DFT results

r2SCAN run on BaSr₂Fe₂SnO₉ [P3̄m1] (remark: doubtful: the cell and its end members may not have kept one structure) finished: enthalpy of mixing ΔH_mix from the P3̄m1 end members Sr₃Fe₂SnO₉ and Ba₃Fe₂SnO₉ = 6.721 meV per atom